Q: What does DFT (r2SCAN) give for orthorhombic Cu3 Ni1 (Pmmm)?
A: The volume is 11.1 Å³/atom.